At the HSEsol level, TlAl$_{2}$TeBr$_{5}$ [P1, #1] shows a mean atomic volume of 35 Å^3/atom.